Calculated properties

LiCo2IO6 (space group R3, no. 146); MACE-MPA-0 (machine-learned potential) (remark: doubtful: it relaxed to a cell whose proportions differ from the given one's by over 8%); average volume per atom: 11.5 A^3/atom
Mg2Ir5B2As (space group P4/mbm, no. 127), fluorine substituting for boron (FB), site fraction 1/12; r2SCAN; cell length a: 9.398 Å; cell parameter along the c axis: 2.981 Å; ΔV/V (per-atom volumes): 0.834 %